First-principles data

Crystal, Space group, System, Theory, Result
Nb2HfO4, "I41/amd, no. 141", on the lattice of HfV2O4, r²SCAN, lowest zone-center optical phonon frequency (negative if imaginary) -247.4 cm⁻¹
white tin (Sn), -, +1% uniaxial strain along [001], PET-MAD-S 1.6 (machine-learned potential), lowest zone-center optical phonon frequency (negative if imaginary) 39.73 cm⁻¹
Bi3AuFe, "P21/m, no. 11", -, r²SCAN, lowest zone-center optical phonon frequency (negative if imaginary) 30.03 cm⁻¹
H2InCl5, P1, -, rVV10, lowest zone-center optical phonon frequency (negative if imaginary) 50.95 cm⁻¹
Sn8PtZn3, "Pm-3m, no. 221", -, SevenNet-l3i5 (machine-learned potential), lowest zone-center optical phonon frequency (negative if imaginary) 24.15 cm⁻¹
Y2IrSi, Amm2, -1% uniaxial strain along [001], r²SCAN, lowest zone-center optical phonon frequency (negative if imaginary) 89.79 cm⁻¹
ZrHfO4, "P-4m2, no. 115", +1.5% shear strain between [001] and [110], PBEsol, "lowest zone-center optical phonon frequency (negative if imaginary) 98.90 cm⁻¹; isotropic average of the lattice thermal conductivity tensor at 300 K 3.830 W m⁻¹ K⁻¹; lattice thermal conductivity κ⊥ (normal to c) at 300 K 4.183 W m⁻¹ K⁻¹; phonon thermal conductivity along the c-axis at 300 K 3.124 W m⁻¹ K⁻¹; mean phonon thermal conductivity κph at 300 K, excluding phonon-isotope scattering 3.835 W m⁻¹ K⁻¹"
ZnBa2O3, "Cmc21, no. 36", -, PET-OMat-S (machine-learned potential), lowest zone-center optical phonon frequency (negative if imaginary) 75.78 cm⁻¹
Hg2Ge2N3As, "C2, no. 5", -, PBEsol, lowest zone-center optical phonon frequency (negative if imaginary) 38.57 cm⁻¹
AlSeCl7, "P1, no. 1", at 8 GPa, MACE-MPA-0+D3(BJ) (machine-learned potential), lowest zone-center optical phonon frequency (negative if imaginary) 72.44 cm⁻¹
TiBiO3, "R-3c, no. 167", -, r²SCAN, lowest zone-center optical phonon frequency (negative if imaginary) 57.14 cm⁻¹
tetragonal rutile SnO2, -, +0.8% uniaxial strain along [110], HSE06, lowest zone-center optical phonon frequency (negative if imaginary) 133.1 cm⁻¹
Al4NP2As, Cm, -, MACE-MPA-0 (machine-learned potential), lowest zone-center optical phonon frequency (negative if imaginary) 90.61 cm⁻¹
Sn2GeSiO8, C2/m, -, r²SCAN, lowest zone-center optical phonon frequency (negative if imaginary) 129.3 cm⁻¹; mean high-frequency relative permittivity 3.942; zero-frequency electronic refractive index (directional average) 1.986
Pd5Pb7, I4mm, -, PBEsol, lowest zone-center optical phonon frequency (negative if imaginary) 33.60 cm⁻¹
InGa2Al3As4Sb2, Cm, "+3% uniaxial strain along [100], other dimensions held", PBEsol, lowest zone-center optical phonon frequency (negative if imaginary) 43.34 cm⁻¹